Q: What does PBEsol give for polar orthorhombic (Pca21) HfO2 with Be on 3.12% of the cation sites and compensating vacancies on 1.56% of the O sites ((111) film at -2% biaxial strain, one quasi-random Hf31BeO63 cell, single domain, axis 1 the long one and 3 along the polarization as counted from fluorite) (remark: not checked against measurements)?
A: The e33 is -1.86 C/m², the e31 is -1.15 C/m², the e32 is -1.42 C/m², the e15 is -0.09 C/m² and the e24 is 0.64 C/m².

Task: estimate the HSE06 result for o-HfO2 (Pca21) with 12.5 cation % La filled layer by layer into adjacent cation planes stacked along [001] and compensating vacancies at 3.12% of the O positions (stress-free, Hf28La4O62 cell, single domain, axis 1 the long one and 3 along the polarization as counted from fluorite) (remark: not checked against measurements; the polar phase is strongly distorted).
Answer: e33 -0.93 C/m², e31 -0.66 C/m², e32 -0.81 C/m², e15 -0.04 C/m² and e24 0.40 C/m²

Task: estimate the r2SCAN+rVV10 result for ZnO (wurtzite), Na content 25% and B content 25% of cation sites (stress-free, one quasi-random Zn24Na12B12O48 cell, single domain) (remark: not checked against measurements).
Answer: e33 1.05 C/m², e31 -0.32 C/m², e15 -0.37 C/m² and effective e31 of a clamped film -0.97 C/m²

Task: estimate the PBEsol result for wurtzite GaN with Ca on 16.7% of the cation sites and Zr on 16.7% of the cation sites ((0001) film at 0% biaxial strain, one quasi-random Ga32Ca8Zr8N48 cell, single domain) (remark: not checked against measurements).
Answer: e33 1.48 C/m², e31 -0.59 C/m², e15 -0.30 C/m² and effective e31 of a clamped film -1.37 C/m²

Q: What does PBEsol give for Hf0.75Zr0.25O2 (Pca2₁) doped with Ge at 3.12% of the cation sublattice (stress-free, one quasi-random Hf23Zr8GeO64 cell, single domain, axis 1 the long one and 3 along the polarization as counted from fluorite) (remark: not checked against measurements)?
A: The e33 is -1.48 C/m², the e31 is -1.88 C/m², the e32 is -1.57 C/m², the e15 is -0.32 C/m² and the e24 is 0.74 C/m².

Q: What does r2SCAN+rVV10 give for polar orthorhombic (Pca21) Hf0.25Zr0.75O2 with Al on 12.5% of the cation sites and compensating vacancies on 3.12% of the O sites (stress-free, one quasi-random Zr21Hf7Al4O62 cell, single domain, axis 1 the long one and 3 along the polarization as counted from fluorite) (remark: not checked against measurements; a more distorted form of the stress-free polar phase is lower; functionals disagree widely)?
A: The e33 is -3.48 C/m².

Q: What does LDA give for polar orthorhombic (Pca21) HfO2 with Ho on 6.25% of the cation sites and compensating vacancies on 1.56% of the O sites (stress-free, one quasi-random Hf30Ho2O63 cell, single domain, axis 1 the long one and 3 along the polarization as counted from fluorite) (remark: not checked against measurements)?
A: The e33 is -1.40 C/m², the e31 is -1.03 C/m², the e32 is -1.31 C/m², the e15 is -0.11 C/m² and the e24 is 0.69 C/m².

Task: estimate the r2SCAN+rVV10 result for Ca-doped polar orthorhombic (Pca2_1) HfO2 with Ca on 3.12% of cation sites, compensating vacancies on 1.56% and uncompensated vacancies on 3.12% of the O sites (stress-free, one quasi-random Hf31CaO61 cell, single domain, axis 1 the long one and 3 along the polarization as counted from fluorite) (remark: not checked against measurements).
Answer: e33 -1.49 C/m², e31 -1.28 C/m², e32 -1.35 C/m², e15 -0.19 C/m² and e24 0.56 C/m²

Q: What does PBEsol give for Pca2₁ ZrO2 with Zn on 6.25% and W on 6.25% of the cation sites (stress-free, one quasi-random Zr28Zn2W2O64 cell, single domain, axis 1 the long one and 3 along the polarization as counted from fluorite) (remark: not checked against measurements)?
A: The e33 is -1.64 C/m², the e31 is -2.21 C/m², the e32 is -1.91 C/m², the e15 is -0.30 C/m² and the e24 is 0.79 C/m².

Q: What does HSE06 give for Pca2₁ ZrO2 with Mg on 6.25% and Nb on 12.5% of the cation sites (stress-free, one quasi-random Zr26Nb4Mg2O64 cell, single domain, axis 1 the long one and 3 along the polarization as counted from fluorite) (remark: not checked against measurements)?
A: The e33 is -1.66 C/m², the e31 is -3.12 C/m², the e32 is -2.13 C/m², the e15 is -0.46 C/m² and the e24 is 0.69 C/m².

Task: estimate the r2SCAN result for B4 ZnO with 8.33% S occupancy of the anion site (stress-free, Zn48O44S4 cell, single domain) (remark: not checked against measurements).
Answer: e33 1.19 C/m², e31 -0.59 C/m², e15 -0.47 C/m² and effective e31 of a clamped film -1.16 C/m²

Task: estimate the r2SCAN result for wurtzite GaN with Be on 4.17% of the cation sites and Zr on 4.17% of the cation sites (stress-free, one quasi-random Ga44Be2Zr2N48 cell, single domain) (remark: not checked against measurements).
Answer: e33 0.80 C/m², e31 -0.39 C/m², e15 -0.26 C/m² and effective e31 of a clamped film -0.61 C/m²

Q: What does r2SCAN+rVV10 give for B4 AlN with 2.08% As occupancy of the anion site (stress-free, Al48N47As cell, single domain) (remark: not checked against measurements)?
A: The e33 is 1.52 C/m², the e31 is -0.58 C/m², the e15 is -0.31 C/m² and the effective e31 of a clamped film is -1.01 C/m².

Task: estimate the PBEsol result for Hf0.25Zr0.75O2 (Pca2₁) doped with Si at 3.12% of the cation sublattice (stress-free, one quasi-random Zr24Hf7SiO64 cell, single domain, axis 1 the long one and 3 along the polarization as counted from fluorite) (remark: not checked against measurements).
Answer: e33 -1.61 C/m², e31 -1.85 C/m², e32 -1.72 C/m², e15 -0.37 C/m² and e24 0.98 C/m²

Task: estimate the PBEsol result for HfO2 (orthorhombic, Pca21, polar) with 3.12% of the anions replaced by Se (stress-free, Hf32O62Se2 cell, single domain, axis 1 the long one and 3 along the polarization as counted from fluorite) (remark: not checked against measurements).
Answer: e33 -1.49 C/m², e31 -1.22 C/m², e32 -1.75 C/m², e15 -0.20 C/m² and e24 0.65 C/m²

Task: estimate the r2SCAN+rVV10 result for GaN (wurtzite), Be content 8.33% and Hf content 8.33% of cation sites (stress-free, one quasi-random Ga40Be4Hf4N48 cell, single domain) (remark: not checked against measurements).
Answer: e33 0.98 C/m², e31 -0.44 C/m², e15 -0.27 C/m² and effective e31 of a clamped film -0.74 C/m²

Task: estimate the PBEsol result for polar orthorhombic (Pca21) ZrO2 with Na on 6.25% of the cation sites and compensating vacancies on 4.69% of the O sites (stress-free, one quasi-random Zr30Na2O61 cell, single domain, axis 1 the long one and 3 along the polarization as counted from fluorite) (remark: not checked against measurements).
Answer: e33 -0.72 C/m², e31 -0.64 C/m², e32 -1.41 C/m², e15 0.04 C/m² and e24 0.62 C/m²

Task: estimate the r2SCAN+rVV10 result for Pca2₁ HfO2 with Mg on 6.25% and Nb on 12.5% of the cation sites (stress-free, one quasi-random Hf26Nb4Mg2O64 cell, single domain, axis 1 the long one and 3 along the polarization as counted from fluorite) (remark: not checked against measurements).
Answer: e33 -1.46 C/m², e31 -2.17 C/m², e32 -1.67 C/m², e15 -0.29 C/m² and e24 0.65 C/m²

Q: What does r2SCAN give for polar orthorhombic (Pca21) HfO2 with Y on 3.12% of the cation sites and H on 1.56% of the anion sites (stress-free, one quasi-random Hf31YO63H cell, single domain, axis 1 the long one and 3 along the polarization as counted from fluorite) (remark: not checked against measurements)?
A: The e33 is -1.24 C/m², the e31 is -1.75 C/m², the e32 is -1.43 C/m², the e15 is -0.27 C/m² and the e24 is 0.60 C/m².

Q: What does HSE06 give for polar orthorhombic (Pca21) ZrO2 with Sc on 12.5% of the cation sites and W on 6.25% of the cation sites (stress-free, one quasi-random Zr26Sc4W2O64 cell, single domain, axis 1 the long one and 3 along the polarization as counted from fluorite) (remark: not checked against measurements)?
A: The e33 is -1.84 C/m², the e31 is -2.99 C/m², the e32 is -2.12 C/m², the e15 is -0.55 C/m² and the e24 is 0.43 C/m².

Task: estimate the LDA result for Pca2₁ ZrO2 with La on 9.38% and V on 9.38% of the cation sites (stress-free, one quasi-random Zr26La3V3O64 cell, single domain, axis 1 the long one and 3 along the polarization as counted from fluorite) (remark: not checked against measurements).
Answer: e33 -1.61 C/m², e31 -2.89 C/m², e32 -2.39 C/m², e15 -0.45 C/m² and e24 1.01 C/m²

Task: estimate the r2SCAN+rVV10 result for polar orthorhombic (Pca21) ZrO2 with Sc on 12.5% of the cation sites and compensating vacancies on 3.12% of the O sites ((001) film at +2% biaxial strain, one quasi-random Zr28Sc4O62 cell, single domain, axis 1 the long one and 3 along the polarization as counted from fluorite) (remark: not checked against measurements; the polar phase is strongly distorted).
Answer: e33 -1.53 C/m², e31 -1.72 C/m², e32 -1.72 C/m², e15 -0.26 C/m² and e24 0.52 C/m²

Task: estimate the r2SCAN result for polar orthorhombic (Pca21) ZrO2 with Sn on 6.25% of the cation sites ((111) film at -2% biaxial strain, one quasi-random Zr30Sn2O64 cell, single domain, axis 1 the long one and 3 along the polarization as counted from fluorite) (remark: not checked against measurements).
Answer: e33 -2.12 C/m², e31 -1.84 C/m², e32 -2.11 C/m², e15 -0.25 C/m² and e24 0.69 C/m²

Task: estimate the r2SCAN+rVV10 result for Sc/H co-substituted polar orthorhombic Hf0.5Zr0.5O2, Sc at 6.25% of the cation sublattice and H at 3.12% of the anion sublattice (stress-free, one quasi-random Hf15Zr15Sc2O62H2 cell, single domain, axis 1 the long one and 3 along the polarization as counted from fluorite) (remark: not checked against measurements).
Answer: e33 -1.35 C/m², e31 -1.46 C/m², e32 -1.58 C/m², e15 -0.23 C/m² and e24 0.60 C/m²